Simulation summary

Compound & Space group & System & Theory & Result & experiment \\
\hline
MoSe2 & - & sheet, on the lattice of MoS2 & PBE & average nearest-neighbor distance 2.516 Å; vertical height h between the lowest and highest atoms 3.437 Å; avg. NN distance at the Se site (3 neighbors) 2.516 Å & - \\
trigonal Cd$_{6}$S$_{3}$SeTe$_{2}$ & P3m1, no. 156 & - & PET-MAD-S 1.6 (machine-learned potential) & E$_{f}$ -0.70 eV atom⁻¹ & - \\
KNiMo2O8 & P-3m1 & - & r2SCAN & calculated gap between occupied and unoccupied bands at the sampled k-points (may overestimate the band gap, reported as 0 below 0.1 eV) 0.00 eV & - \\
hexagonal TaNbCN & P6$_{3}$mc, no. 186 & +0.8% (0001) biaxial strain & PBEsol & calculated bandgap 0.00 eV & - \\
BaCa3Al2Nb2O12 & I4mm & on the lattice of BaSr3Al2Nb2O12 & HSE06@PBE & calculated direct gap E$_{g}$,dir 3.030 eV & - \\
monoclinic TaPt$_{2}$S$_{6}$ & C2/m, no. 12 & - & r2SCAN+D3(BJ) & mass density 7.262 g cm⁻³; average nearest-neighbor distance 2.400 Å; unit-cell parameter a 18.02 Å; b 3.521 Å; lattice parameter c 5.504 Å; conventional unit cell angle β 90.35 ° & - \\
monoclinic Ge$_{2}$SnN$_{4}$ & P2$_{1}$/m, no. 11 & - & PET-MAD-S 1.6 (machine-learned potential) & lowest zone-centre optic mode frequency (negative when imaginary) 78.77 cm^-1 & - \\
triclinic ScVNbO$_{6}$ & P$\bar{1}$, no. 2 & - & PBE+U & net magnetic moment μ 0.11 Bohr magnetons per atom & - \\
hexagonal ScTaSbP & P$\bar{6}$m2, no. 187 & P$\bar{6}$m2-type order, 30% pairs of dissimilar atoms & RPBE & DOS within ~0.4 eV of E$_{F}$ 0.397 states/eV per atom & - \\
Pb2ZrTiO6 & Pmm2 & -0.75% biaxial strain in the (001) plane & SCAN & calculated bandgap 2.69 eV & - \\
gray antimony (Sb) & - & under 1.5 GPa & PBEsol & melting point 745.2 K & Sb (alpha (grey), rhombohedral, R-3m) at ambient pressure: melting point = 630.5 °C \\
orthorhombic MnFe$_{2}$Pt$_{2}$Ni$_{7}$ & Pmm2, no. 25 & - & r2SCAN & DOS within ~0.4 eV of E$_{F}$ 0.546 states/eV per atom; spin polarisation in the vicinity of the Fermi level -36.99 %; maximum site-projected spin moment 3.837 μ_B & - \\
tetragonal AgCuGa$_{2}$Se$_{4}$ & I$\bar{4}$, no. 82 & -2% (001) biaxial strain & PET-MAD-S 1.6 (machine-learned potential) & cell volume per atom 23.0 Å³/atom & - \\
tetragonal Ga$_{4}$AlP$_{5}$ & I$\bar{4}$m2, no. 119 & - & PET-MAD-S 1.6 (machine-learned potential) & K$_{0}$ 79 GPa & - \\
monoclinic Hf$_{2}$TiVO$_{8}$ & Cm, no. 8 & -1% (100) biaxial strain & r2SCAN & unit-cell parameter a 12.58 Å; b 3.828 Å; lattice parameter c 6.656 Å; mass density 6.261 g cm⁻³; average nearest-neighbor distance 1.883 Å; minimum first-shell distance around V 1.756 Å & - \\
trigonal Ba$_{2}$CrMnO$_{6}$ & P$\bar{3}$m1, no. 164 & -1% (0001) biaxial strain & PBE & unit-cell parameter a 5.738 Å; lattice parameter c 4.780 Å; mass density 5.819 g cm⁻³; average nearest-neighbor distance 2.112 Å; minimum first-shell distance around Ba 2.873 Å; distance from Ba to its farthest first-shell neighbor 3.022 Å & - \\
monoclinic Sn$_{2}$Ge$_{2}$SeTe$_{3}$ & Cm, no. 8 & uniaxially strained by -2% along [001] & PET-MAD-S 1.6 (machine-learned potential) & cell volume per atom 29.2 Å³/atom & - \\
rhombohedral GeSi$_{4}$C$_{5}$ & R3m, no. 160 & - & SevenNet-l3i5 (machine-learned potential) & E$_{f}$ 0.51 eV atom⁻¹ & - \\
orthorhombic SnGeSeTe & Pmn2$_{1}$, no. 31 & - & rev-vdW-DF2 & unit-cell parameter a 4.154 Å; b 11.42 Å; lattice parameter c 4.713 Å; mass density 5.909 g cm⁻³; average nearest-neighbor distance 2.774 Å; minimum first-shell distance around Sn 2.964 Å & - \\
monoclinic Ga$_{3}$AlAs$_{2}$Sb$_{2}$ & Cm, no. 8 & - & PBEsol & lowest zone-centre optic mode frequency (negative when imaginary) 47.01 cm^-1 & - \\
GeSi3O8 & R3m & - & r2SCAN & calculated bandgap 5.21 eV & - \\
tetragonal Hg$_{2}$SSe & P$\bar{4}$m2, no. 115 & - & PET-OMAD-S (machine-learned potential) & lowest zone-centre optic mode frequency (negative when imaginary) 17.50 cm^-1 & - \\
tetragonal SnCd$_{4}$S$_{4}$Se & I$\bar{4}$m2, no. 119 & - & PBE & conduction-band effective mass 0.20 m_0 & - \\
hexagonal AlBNAs & P$\bar{6}$m2, no. 187 & at the lattice parameters of GaBNAs & PBE0@PBE & calculated bandgap 1.60 eV & - \\